Calculated properties

Calculations on B22 P4 S3 (space group R-3m, rhombohedral) with r2SCAN with the gap of HSE06, with independent particles yield a max. principal optical refractive index extrapolated to zero photon energy of 2.66 and a WDD single-effective-oscillator energy Eo of 6.8 eV.
With r2SCAN+rVV10 with the gap of HSE06, with independent particles, we obtain for B6 Li1 Si1 (space group Cmce, orthorhombic) a max. principal optical refractive index extrapolated to zero photon energy of 2.80 and a WDD single-effective-oscillator energy Eo of 6.1 eV.
Calculations on Al3 Ga2 Sb3 Te3 (space group P1, triclinic) with r2SCAN+rVV10 with the gap of HSE06, with independent particles yield a max. principal optical refractive index extrapolated to zero photon energy of 3.22 and a WDD single-effective-oscillator energy Eo of 3.7 eV.
With r2SCAN+rVV10 with the gap of HSE06, with independent particles, we obtain for Ga2Al4Sb3As3 (space group C2) a max. principal optical refractive index extrapolated to zero photon energy of 3.19 and a WDD single-effective-oscillator energy Eo of 4.1 eV.
Calculations on chalcopyrite lithium indium ditelluride with r2SCAN+rVV10 with the gap of HSE06, with independent particles yield a max. principal optical refractive index extrapolated to zero photon energy of 2.57 and a WDD single-effective-oscillator energy Eo of 4.6 eV.
With r2SCAN+rVV10 with the gap of HSE06, with independent particles, we obtain for NaSiB6 (space group Imma) a max. principal optical refractive index extrapolated to zero photon energy of 2.75 and a WDD single-effective-oscillator energy Eo of 6.4 eV.
Calculations on Ge1 Hf3 O16 Zr4 (space group P-42m, tetragonal) with r2SCAN with the gap of HSE06, with independent particles yield a max. principal optical refractive index extrapolated to zero photon energy of 2.13 and a WDD single-effective-oscillator energy Eo of 10.3 eV.
With r2SCAN with the gap of HSE06, with independent particles, we obtain for B1 Be1 Bi1 O6 Si1 (space group Pca2_1, orthorhombic) a max. principal optical refractive index extrapolated to zero photon energy of 1.93 and a WDD single-effective-oscillator energy Eo of 9.2 eV.